Calculated properties

LDA predicts that TiMoCo6 (space group P-6m2) has a density of states within about 0.2 eV of the Fermi level of 0.995 states/eV per atom.
PBE+D3(BJ) gives 1T-titanium ditelluride a density of states within about 0.2 eV of the Fermi level of 0.475 states/eV per atom, a mean Fermi velocity of 4.594 10⁵ m/s, a shear modulus (Hill average) of 27.67 GPa, a Young's modulus (Hill average) of 68.05 GPa, an elastic constant C11 of 89.27 GPa and an elastic constant C12 of 24.04 GPa.
r2SCAN predicts that NaLiNb2S6 (space group R32) has a density of states within about 0.2 eV of the Fermi level of 0.066 states/eV per atom.
LDA predicts that Ga<sub>3</sub>N<sub>2</sub>As (space group Imm2, #44) (+6.75% shear, axes [100] and [010]) has a density of states within about 0.2 eV of the Fermi level of 0.044 states/eV per atom, an energy relative to the unstrained cell of 9.488 meV/atom and a shear stress of 3.180 GPa.
PBEsol gives thulium antimonide (space group P6<sub>3</sub>/mmc, #194) (remark: doubtful: the average over energy may be far from the value at the Fermi level itself, and can even change the other way) a density of states within about 0.2 eV of the Fermi level of 4.199 states/eV per atom.
r2SCAN+rVV10 gives ordered NiGe<sub>0.25</sub>Si<sub>0.75</sub> (space group Pm, #6) a density of states within about 0.2 eV of the Fermi level of 0.260 states/eV per atom.
optB88-vdW gives osmium monosilicide (space group Pm-3m, #221) (+3% shear, axes [110] and [001]) (remark: doubtful) a density of states within about 0.2 eV of the Fermi level of 0.142 states/eV per atom.
WC predicts that Fe<sub>3</sub>Co (space group R-3m, #166) has a density of states within about 0.2 eV of the Fermi level of 0.896 states/eV per atom, a mean Fermi velocity of 3.608 10⁵ m/s, a spin polarisation near the Fermi level of 4.28 % and a largest spin moment on one atom of 2.300 μB.
MS2 predicts that Ti3Sb (space group Pm-3n) has a density of states within about 0.2 eV of the Fermi level of 1.620 states/eV per atom.
LDA gives Co<sub>2</sub>NiGe<sub>6</sub> (space group P-3m1, #164) (using the Co<sub>2</sub>NiSi<sub>6</sub> cell parameters) a density of states within about 0.2 eV of the Fermi level of 0.220 states/eV per atom.
WC predicts that ordered NiGe<sub>0.5</sub>Si<sub>0.5</sub> (space group P2<sub>1</sub>/m, #11) has a density of states within about 0.2 eV of the Fermi level of 0.287 states/eV per atom.
LDA (VWN) gives a two-dimensional (2D) nanosheet of Fe<sub>2</sub>PCl (-1% uniaxial strain along the shortest lattice vector) (remark: doubtful: the cells may differ in a second way, such as a distortion that only some of them made, so their differences needn't come from the stated change) a density of states within about 0.2 eV of the Fermi level of 0.813 states/eV per atom, a spin polarisation near the Fermi level of -17.89 % and a largest spin moment on one atom of 2.024 μB.
r2SCAN gives YHf<sub>2</sub>Zr (space group Pmm2, #25) ([001] axis strained uniaxially by +2.4%) a density of states within about 0.2 eV of the Fermi level of 0.806 states/eV per atom, a mean Fermi velocity of 2.970 10⁵ m/s, an energy relative to the unstrained cell of 5.012 meV/atom and a uniaxial stress, positive in tension of 2.592 GPa.
optB88-vdW predicts that molybdenum mononitride (space group I4/mmm, #139) has a density of states within about 0.2 eV of the Fermi level of 0.489 states/eV per atom and an energy relative to the NiAs type structure of 256.3 meV/atom.
LDA predicts that Ti<sub>6</sub>GaPb (space group P-6m2, #187) (at 2 GPa) (remark: doubtful) has a density of states within about 0.2 eV of the Fermi level of 0.865 states/eV per atom.
PBEsol predicts that CaCu5-type lanthanum pentanickel has a density of states within about 0.2 eV of the Fermi level of 1.001 states/eV per atom, a spin polarisation near the Fermi level of -27.40 % and a largest spin moment on one atom of 0.347 μB.
PBEsol predicts that Ag<sub>3</sub>Cu<sub>2</sub>NiSn<sub>2</sub> (space group Amm2, #38) (-2.25% (010) biaxial strain, out-of-plane dimension fixed) has a density of states within about 0.2 eV of the Fermi level of 0.397 states/eV per atom, an energy relative to the unstrained cell of 14.84 meV/atom and a mean in-plane stress, positive in tension of -6.870 GPa.
PBEsol gives ThAu2 (space group P6/mmm) a density of states within about 0.2 eV of the Fermi level of 0.581 states/eV per atom and a mean Fermi velocity of 5.090 10⁵ m/s.
LDA gives NaSrTa<sub>2</sub>O<sub>6</sub> (space group Cmmm, #65) (biaxially strained by -1% in the (001) plane) a density of states within about 0.2 eV of the Fermi level of 0.169 states/eV per atom, an energy relative to the unstrained cell of 2.459 meV/atom and a mean in-plane stress, positive in tension of -2.898 GPa.
SCAN gives LaIrSi<sub>3</sub> (space group I4mm, #107) (biaxially strained by -1.5% in the (110) plane) a density of states within about 0.2 eV of the Fermi level of 0.303 states/eV per atom.
PBE gives Hg2PBr (space group P3m1) a density of states within about 0.2 eV of the Fermi level of 0.277 states/eV per atom and a mean Fermi velocity of 5.954 10⁵ m/s.
PBEsol gives Hf5C4N (space group R-3m) (+3.6% biaxial strain in the (0001) plane, other dimensions held) a density of states within about 0.2 eV of the Fermi level of 0.151 states/eV per atom, an energy relative to the unstrained cell of 57.67 meV/atom and a mean in-plane stress, positive in tension of 19.84 GPa.
vdW-DF2 predicts that shandite-type Ni<sub>3</sub>Sn<sub>2</sub>S<sub>2</sub> (+3% (11-20) biaxial strain, out-of-plane dimension fixed) has a density of states within about 0.2 eV of the Fermi level of 0.442 states/eV per atom, an energy relative to the unstrained cell of 10.81 meV/atom and a mean in-plane stress, positive in tension of 2.713 GPa.
PBEsol predicts that CdCePd (space group P-62m, #189) has a density of states within about 0.2 eV of the Fermi level of 2.729 states/eV per atom, a spin polarisation near the Fermi level of 58.07 % and a largest spin moment on one atom of 0.510 μB.